{"compound": "uncovered (110) face of tantalum", "system": "Si atom (bonded to 4 Ta of the surface) of reacted Si2Cl6 (split into ClSi (on Ta), 5 × Cl (on Ta) and Si (on Ta)), adsorption density 0.81 nm⁻²", "method": "r2SCAN on r2SCAN+rVV10 geometries", "remark": "other products may be lower", "ground-state Bader charge of Si [e]": -0.61, "Si Bader charge (core-hole state, incl. hole charge) [e]": -1.02, "screening electrons gained by the adsorbate with the core hole (Bader count, which overstates charge transfer)": 1.35}
{"compound": "amorphous Ta₂O₅ surface with OH at an areal density of 4.7 nm⁻²", "system": "Si atom (bonded to N and 3 C) of intact adsorbed SiMe3(NMe2), adsorption density 0.79 nm⁻²", "method": "r2SCAN on r2SCAN+rVV10 geometries", "remark": "one small patch, and a learned potential made the glass; the surface is metastable, as it has a lower form; at best metastable, as a reacted form is lower", "ground-state Bader charge of Si [e]": 2.83, "Si Bader charge (core-hole state, incl. hole charge) [e]": 2.05, "screening electrons gained by the adsorbate with the core hole (Bader count, which overstates charge transfer)": 0.11}